First-principles data

| formula | symmetry | functional | E_f [eV atom⁻¹] |
|---|---|---|---|
| hexagonal MgCN₃H₃ | P6₃/m, #176 | HSE06 | -0.48 |
| La2MgCo2 | P4/mbm | r2SCAN | 0.04 |